Calculated properties

At the SCAN level, a 2D slab of ZnHgBr4 shows an electron affinity (EA) of 4.83 eV.
At the DFT-HSE06 level, a sheet of GeSb2S4 (remark: doubtful) shows an electron affinity (EA) of 4.75 eV.
At the DFT (LDA) level, a sheet of Ga2SeS (-0.5% biaxial strain in its plane) (remark: doubtful) shows an electron affinity (EA) of 3.99 eV.
At the DFT-PBEsol level, a 2D slab of In3GaSe3S (remark: doubtful) shows an electron affinity (EA) of 4.48 eV.
According to RPBE+D3, a 2D slab of GeSSe (biaxial strain ε∥ = +0.8%) (remark: doubtful) has an electron affinity (EA) of 5.45 eV.
According to DFT-r2SCAN, a sheet of MoSSe has an electron affinity (EA) of 4.02 eV.
According to PBE+D3(BJ), a 2D slab of GaTe has an electron affinity (EA) of 3.39 eV.
According to LAK, a 2D slab of MoW3O8 has an electron affinity (EA) of 5.45 eV.
At the PBE+SOC level, a sheet of Ge2SSe (+2% biaxial strain in its plane) shows an electron affinity (EA) of 3.43 eV.
According to DFT-PBE, a 2D slab of SnGeS4 (+2% in-plane uniaxial strain perpendicular to the shortest lattice vector, other dimensions fixed) has an electron affinity (EA) of 5.67 eV.
According to DFT-PBE, a sheet of Bi2Sb4Se6Te3 (+1.2% biaxial strain in its plane) has an electron affinity (EA) of 4.96 eV.
According to RPBE+D3, a sheet of BiSbSeTe2 (+0.8% uniaxial strain in its plane, at right angles to a shortest lattice vector) (remark: doubtful) has an electron affinity (EA) of 4.43 eV.